Calculated properties

- ordered Mg₀.₅Zn₀.₅O [R3m], neutral Zn-on-Mg antisite (Zn_{Mg}), 28-atom supercell under +3% (0001) biaxial strain ({111} of the parent cubic lattice), pure-element chemical potentials: PBE energy of formation 2.38 eV
- A-type Lu₂O₃, substitutional Pb impurity at the Lu site (Pb_{Lu}), biaxial ε∥ = -1.5% on (0001), doping level 1/12: PET-OMat-S (machine-learned potential) energy of substitution 7.55 eV
- TiPBr [P3m1], sheet, 3 layers: rVV10 (remark: doubtful) electron affinity (EA) 4.34 eV
- ordered HgS₀.₅Te₀.₅ [R3m], (112̄0)-oriented surface, film thickness 8.8 Å: MACE-MPA-0 (machine-learned potential) surface energy σ 0.06 J m-2
- niccolite (AsNi), (112̄0)-oriented surface, film thickness 9.1 Å: SevenNet-0 (machine-learned potential) surface energy σ 0.84 J m-2
- Bi₂Ni₃Sn₂ [C2/m], (001)-oriented surface, film thickness 5.2 Å: PBEsol vacuum work function 4.20 eV
- AlGa2As3 [Cmc21], (010) surface, 10.4 Å film: r2SCAN electron affinity (EA) 3.76 eV
- Co₂Fe [P3̄m1], (0001)-oriented surface, film thickness 18.5 Å: PBE mean distance to the closest neighbouring atom 2.496 Å, z_max − z_min of the slab's atomic positions 16.46 Å, separation of the closest pair of atoms 2.480 Å
- NiPtSi₂, (010) film, approximately 12 Å thick, indexed in the ordered unit cell, with Ir on the outermost Pt sites: PBEsol mean distance to the closest neighbouring atom 2.297 Å, thickness d from the bottommost to the topmost atom 10.26 Å, substituent–host NN distance in the slab 2.302 Å
- Pd₂PtSi₄Ti [Pm], neutral Si-on-Pd antisite (Si_{Pd}) (11-fold site), simulation box of 32 atoms: MS2 electronic DOS in a window of about ±0.4 eV centered on the Fermi energy 0.343 states/eV per atom
- Cd₄PdPtZn₂ [Pmm2], neutral Pd-on-Zn antisite (Pd_{Zn}) (next to 8 Cd, 2 Pt and 2 Zn), simulation box of 32 atoms: r²SCAN+rVV10 electronic DOS in a window of about ±0.4 eV centered on the Fermi energy 0.325 states/eV per atom
- lautite (CuAsS) [Pnma], P substituting for As, 25% P: PBEsol electronic DOS in a window of about ±0.4 eV centered on the Fermi energy 0.114 states/eV per atom